Calculated properties

SnSi₇C₈ (Pm), [010], [001] shear strain component = +2.25%
functional: GFN1-xTB (tight binding)
calculated band-gap energy: 2.07 eV